First-principles data

Ru / GGA-PBE / density of states within about 0.2 eV of the Fermi level: 0.817 states/eV per atom / mean Fermi velocity: 6.661 10⁵ m/s
ZrSi in P63/mmc / GGA-PBEsol (remark: doubtful: the k-mesh, or the interpolation on it, may be too coarse) / density of states within about 0.2 eV of the Fermi level: 0.376 states/eV per atom / mean Fermi velocity: 3.987 10⁵ m/s
RhPt2Pd2Au3 in P2/m / TPSS / density of states within about 0.2 eV of the Fermi level: 1.087 states/eV per atom / spin polarisation near the Fermi level: -15.92 %
Zr3VC4 in Pm-3m, -1% biaxial strain parallel to (110) / GGA-PBE / density of states within about 0.2 eV of the Fermi level: 0.345 states/eV per atom
NiCu2Al in P2/m, +2.4% biaxial strain parallel to (010) / optB88-vdW / density of states within about 0.2 eV of the Fermi level: 0.433 states/eV per atom / mean Fermi velocity: 5.475 10⁵ m/s / energy relative to the unstrained cell: 8.842 meV/atom / mean in-plane stress, positive in tension: 4.732 GPa
CaSrNb2O6 in P4/mmm / revTPSS (remark: doubtful) / density of states within about 0.2 eV of the Fermi level: 0.242 states/eV per atom
Ag6SnBi in Pmm2 / r²SCAN / density of states within about 0.2 eV of the Fermi level: 0.236 states/eV per atom
TiVO3 in R3c, in the unit cell of TiAlO3 / LDA / density of states within about 0.2 eV of the Fermi level: 0.495 states/eV per atom / spin polarisation near the Fermi level: 58.05 % / largest spin moment on one atom: 0.771 μB